* GeCrTe3, sheet: MS2 net moment 0.60 μB/atom
* PdCo5GeSi5 (Pmm2): WC net moment 0.17 μB/atom
* RuRh (Pm-3m): PBEsol (remark: doubtful) net moment 0.27 μB/atom
* Hf<sub>3</sub>Mo<sub>2</sub>CrN<sub>6</sub> (P3m1), +1% uniaxial strain along [11-20]: PBEsol (remark: not the ground state) net moment 0.17 μB/atom
* V3Se4 (C2/m), +2% biaxial strain in the (001) plane: PBE net moment 0.29 μB/atom
* ordered Mg<sub>0.5</sub>Cd<sub>0.5</sub>CoO<sub>2</sub> (P3m1): PBE (remark: not the ground state) net moment 0.75 μB/atom
* CoCuAl2 (P4/mmm), at 8 GPa: PBEsol net moment 0.04 μB/atom
* MnS (manganese monosulfide) (Cmc2<sub>1</sub>), +0.75% uniaxial strain along [100]: PBEsol net moment 0.00 μB/atom